DFT results

crystal & case & functional & remark & transition-state energy relative to the separately adsorbed reactants [eV] \\
\hline
reaction Co(iPr-amd)* + O* → Co(CH3CH(CH2)NC(CH3)NCH(CH3)CH3)* + OH* on Co(0001) & iPr-amd: N,N'-diisopropylacetamidinate & r2SCAN+rVV10//rev-vdW-DF2 & the same calculation in rev-vdW-DF2 missed its lab check; its magnetic state may differ from rev-vdW-DF2's & 1.24 \\
the reaction cyclo[C(CH2CH2)CHCHCHCH]* + O* → cyclo[C(CHCH2)CHCHCHCH]* + OH* on Ru(10-11) & - & optB88-vdW//rev-vdW-DF2 & the same calculation in rev-vdW-DF2 missed its lab check; only an estimate, as no saddle converged & 1.16 \\
step Ta(C$_{2}$H$_{5}$)I$_{4}$* + H* → TaI$_{4}$* + C$_{2}$H$_{6}$* on Al$_{3}$Ta(110) with Al termination & - & optB88-vdW//rev-vdW-DF2 & the same calculation in rev-vdW-DF2 missed its lab check & 0.72 \\
*MoF$_{6}$ + *B → *MoF$_{5}$ + *BF on Mo(111) & - & r2SCAN+rVV10//rev-vdW-DF2 & the same calculation in rev-vdW-DF2 missed its lab check; the path may rise further; only an estimate, as no saddle converged & 0.46 \\
reaction Ta(N(CH3)2)2(NH2)* + H* → Ta(N(CH3)2)(NH2)* + HN(CH3)2* on N-terminated ε-TaN(10-11) & - & rev-vdW-DF2 & this method missed its lab check; the saddle is only one stage's, and another may be higher; DFT didn't follow the whole path & 2.37 \\
the reaction Cu(cod)* + O* → Cu(cyclo[CH2CH2CHCHCH2CHCHCH])* + OH* on Cu(111) & cod: 1,5-cyclooctadiene & r2SCAN+rVV10//rev-vdW-DF2 & the same calculation in rev-vdW-DF2 missed its lab check; a lower minimum lies just before the saddle & 0.70 \\
reaction Mo(Cp)* + H* → Mo* + CpH* on Si-terminated tetragonal MoSi2(112) & - & optB88-vdW//rev-vdW-DF2 & the same calculation in rev-vdW-DF2 missed its lab check; the saddle is only one stage's, and another may be higher; a much lower path may exist; DFT didn't follow the whole path & 2.92 \\
reaction Rh(acac)(CO)2* + O* → Rh(acac)(CO)* + CO2* on Rh(211) & acac: acetylacetonate & rev-vdW-DF2 & this method missed its lab check; the path may rise further; only an estimate, as no saddle converged & 1.97 \\
conversion of adsorbed NbBr$_{5}$ and adsorbed SiCl$_{3}$ into adsorbed NbBr$_{4}$ and adsorbed SiBrCl$_{3}$ on Si-terminated NbSi$_{2}$(10-12) & - & RPBE//rev-vdW-DF2 & further bonds break past the saddle & 1.27 \\
the reaction Ni(EtCp)2* + O* → Ni(cyclo[C(CHCH3)CHCHCHCH])(EtCp)* + OH* on Ni(111) & - & r2SCAN+rVV10//rev-vdW-DF2 & the same calculation in rev-vdW-DF2 missed its lab check; the barrier may be too low, as DFT didn't follow the whole path & 0.82 \\
the reaction SiH4* + F* → SiH3* + HF* on Si-terminated TaSi2(10-12) & - & optB88-vdW//rev-vdW-DF2 & the same calculation in rev-vdW-DF2 missed its lab check; the surface itself rearranges; the barrier may be far too high, as the path may not begin at the reactant's lowest pose & 1.64 \\
surface reaction WCl$_{6}$* + SiCl$_{3}$* ⟶ WCl$_{5}$* + SiCl$_{4}$* on the Si-terminated tetragonal WSi$_{2}$(112) slab & - & optB88-vdW//rev-vdW-DF2 & the same calculation in rev-vdW-DF2 missed its lab check; a lower path, on which other bonds change too, may exist; a much lower path may exist; DFT didn't follow the whole path; further bonds break past the saddle & 2.28 \\
step NH$_{3}$* + I* → NH$_{2}$* + HI* on CoSi$_{2}$(111) with Si termination & - & RPBE//rev-vdW-DF2 & - & 1.44 \\
reaction Ti(N(CH3)2)2N* + H* → Ti(N(CH3)2)N* + HN(CH3)2* on N/Ti-terminated TiN(100) & - & r2SCAN+rVV10//rev-vdW-DF2 & the same calculation in rev-vdW-DF2 missed its lab check; the saddle is only one stage's, and another may be higher; DFT didn't follow the whole path & 1.77 \\
*CHCH(CH)O + *O → *CHCH(C)O + *OH on Ir(211) & - & optB88-vdW//rev-vdW-DF2 & the same calculation in rev-vdW-DF2 missed its lab check & 1.74 \\
IrSi(011) surface step from IrF₆* + SiI₃* to IrF₅* + SiFI₃* (terminating layer Si, crystal axes b < a < c) & - & rev-vdW-DF2 & this method missed its lab check; only an estimate, as no saddle converged & 3.48 \\